Computed values

bare InP(110), etch step (*Br)(*P)InBr2 → the surface without it + InBr3(g) (InBr3 leaving; once the site has reacted with 3 Br2), 1.47 nm² cell; RPBE//r2SCAN+rVV10 (remark: not checked against measurements; it's only for a move to another site); ΔE_rxn (to adsorbed products): -0.32 eV
SiH3Cl* → SiH2Cl* + H* on the Si-terminated NiSi2(111) surface with 1.7 PF3/nm² preadsorbed, slab cell with a surface area of 1.15 nm²; optB88-vdW//rev-vdW-DF2 (remark: not checked against measurements; an adsorbed state may be short-lived); reaction energy with each species adsorbed separately: -0.84 eV
amorphous Ga2O3, reaction Ga-O + HCl → Ga-Cl + H-O of one molecule with one Ga-O bond, at one 1.84 Å bond picked for a low transition state, with the attacked Ga bonded to 4 O, and the leaving O to 3 Ga at angles of 94° and 118° to the bond; PBE0-D3(BJ) on r2SCAN+rVV10 geometries (remark: the same calculation in r2SCAN+rVV10 missed its lab check on reaction energies; a learned potential made the glass; other bonds change too; the search is unsure in glasses with a metal; the molecule splits at another bond first; the attacked bond doesn't fully break); product-state energy with the free molecule plus empty glass as the zero of energy (negative = more stable): -0.48 eV
reaction Ru(acac)2(CO)2* + H* → Ru(acac)(CO)2* + Hacac* on Ru(10-11), Hacac: acetylacetone (enol), acac: acetylacetonate; r2SCAN+rVV10//rev-vdW-DF2 (remark: this method puts whole depositions too far uphill); reaction energy with each species adsorbed separately: -0.21 eV
bond scission of adsorbed HCHO that gives CH2* and O* on iridium (100); rev-vdW-DF2 (remark: not checked against measurements); reaction energy with each species adsorbed separately: -0.21 eV
clean Pt(111), reaction C5H5* → C5H4* + H* (ligand's decomposition on a metal; following CpH → C5H5* + H), in-plane supercell area 1.07 nm²; rev-vdW-DF2//r2SCAN+rVV10 (remark: not checked against measurements; its electronic state is in doubt); ΔE_rxn: 0.98 eV; reaction energy to the product, at the best site found: 0.81 eV
Ge(111) terminated with one H per outermost Ge atom, etch step (*Ge)2GeBr2 + Br2(g) → (*Ge)GeBr3 + *GeBr (Br2 breaking the Ge-Ge back bond; once the site has reacted with 1 HBr), 1.25 nm² slab cell; RPBE//r2SCAN+rVV10 (remark: not checked against measurements); energy change of reaction from isolated reactants to product, best site found: -0.31 eV
the reaction Zr(CH3O)(MeCp)2(CH2)* → Zr(CH3O)(MeCp)2* + CH2* on Si-terminated ZrSi2(021) (axes c < a < b); optB88-vdW//rev-vdW-DF2 (remark: this method puts whole depositions too far uphill); reaction energy with each species adsorbed separately: 0.06 eV